First-principles data

a Si dangling bond (backed by one Ge, one O and one Si) with added CH3 near the interface of HfO2/SiO2 on Si0.75Ge0.25(001) strained to Si, 0.6 Å into the Si0.75Ge0.25 from interface 1, the upper (001) face of Si0.75Ge0.25 against SiO2 by r2SCAN meta-GGA (remark: one site in one model; the site was built around H, so may be tight; a lower structure may be missing; not checked against measurements) -> passivation reaction energy (negative if exothermic) exchanging atoms with graphite and H2 molecules (Fermi level at mid-gap of Si0.75Ge0.25) -1.62 eV, passivation reaction energy (negative if exothermic) from CH4, releasing 1/2 H2 (Fermi level at mid-gap of Si0.75Ge0.25) -0.38 eV